When L12 Rh3Nb is calculated with PBE+SOC, the density of states within about 0.2 eV of the Fermi level is 0.602 states/eV per atom and the mean Fermi velocity is 4.981 10⁵ m/s.

We ran r²SCAN on L12 Ag3Mg [Pm-3m] (remark: doubtful) and found that its density of states within about 0.2 eV of the Fermi level is 0.269 states/eV per atom.

When tetragonal AlTa [P4/mmm, #123] is calculated with PBEsol, the density of states within about 0.2 eV of the Fermi level is 0.382 states/eV per atom, the mean Fermi velocity is 6.036 10⁵ m/s, the Drude plasma energy (mean over directions) is 5.430 eV, the Drude plasma energy (in the basal plane) is 4.756 eV, the Drude plasma energy (along c) is 6.574 eV and the resistivity times mean free path, ρλ (mean over directions) is 12.56 10⁻¹⁶ Ω m².

We ran PBEsol on RuTl2 [Fddd] (remark: doubtful) and found that its density of states within about 0.2 eV of the Fermi level is 0.184 states/eV per atom.

We ran r²SCAN on ScAuGe [P63mc] (+1% biaxial strain in the (0001) plane) (remark: doubtful) and found that its density of states within about 0.2 eV of the Fermi level is 0.137 states/eV per atom.

When L12 PdCu3 [Pm-3m] (+1.6% biaxial strain in the (001) plane, other dimensions held) is calculated with WC, the density of states within about 0.2 eV of the Fermi level is 0.389 states/eV per atom.

We ran r²SCAN on orthorhombic WMoC [Pmn21, #31] and found that its density of states within about 0.2 eV of the Fermi level is 0.517 states/eV per atom, its shear modulus (Hill average) is 169.5 GPa, its Young's modulus (Hill average) is 434.0 GPa, its Drude plasma energy (mean over directions) is 6.035 eV, its resistivity times mean free path, ρλ (mean over directions) is 8.195 10⁻¹⁶ Ω m² and its Poisson's ratio (Hill average) is 0.280.

We ran PBE on Pd2Ag3 [P-3m1] (remark: doubtful) and found that its density of states within about 0.2 eV of the Fermi level is 0.366 states/eV per atom.

We ran r²SCAN on B2 AlRu [Pm-3m, #221] ((001) biaxial strain, ε_∥ = -3%, ε_⊥ = 0) and found that its density of states within about 0.2 eV of the Fermi level is 0.679 states/eV per atom, its mean Fermi velocity is 6.279 10⁵ m/s, its Drude plasma energy (mean over directions) is 8.469 eV, its Drude plasma energy (in the basal plane) is 8.450 eV, its Drude plasma energy (along c) is 8.507 eV and its resistivity times mean free path, ρλ (mean over directions) is 5.334 10⁻¹⁶ Ω m².

We ran r²SCAN on AlB2-type MoB2 (under an applied pressure of 16 GPa) and found that its density of states within about 0.2 eV of the Fermi level is 0.446 states/eV per atom, its mean Fermi velocity is 7.097 10⁵ m/s, its Drude plasma energy (mean over directions) is 8.786 eV, its Drude plasma energy (in the basal plane) is 8.402 eV, its Drude plasma energy (along c) is 9.509 eV and its resistivity times mean free path, ρλ (mean over directions) is 5.000 10⁻¹⁶ Ω m².

We ran MS2 on cubic NbC [Pm-3m, #221] (at the lattice parameters of NbO) and found that its density of states within about 0.2 eV of the Fermi level is 0.927 states/eV per atom.

When rock-salt YS [Fm-3m, #225] is calculated with r²SCAN, the density of states within about 0.2 eV of the Fermi level is 0.439 states/eV per atom and the mean Fermi velocity is 9.027 10⁵ m/s.

We ran PBE on cubic Pt [Fm-3m, #225] (under an applied pressure of 10 GPa) and found that its density of states within about 0.2 eV of the Fermi level is 1.697 states/eV per atom and its mean Fermi velocity is 4.504 10⁵ m/s.

We ran PBEsol on Na [P63/mmc] and found that its density of states within about 0.2 eV of the Fermi level is 0.465 states/eV per atom, its mean Fermi velocity is 10.62 10⁵ m/s, its shear modulus (Hill average) is 2.51 GPa, its Young's modulus (Hill average) is 6.78 GPa, its elastic constant C11 is 12.01 GPa and its elastic constant C12 is 8.74 GPa. Experimentally, Na (bcc, Im-3m) has a shear modulus of 2.52 GPa and a Young's modulus of 6.8 GPa (298 K).

We ran optB88-vdW on cubic AlRu2Ti [Fm-3m, #225] (at the lattice parameters of TiNi2Al) and found that its density of states within about 0.2 eV of the Fermi level is 0.810 states/eV per atom and its mean Fermi velocity is 3.671 10⁵ m/s.

We ran PBEsol on Ni3Si [Pm-3m] (at 3 GPa) (remark: doubtful) and found that its density of states within about 0.2 eV of the Fermi level is 0.451 states/eV per atom.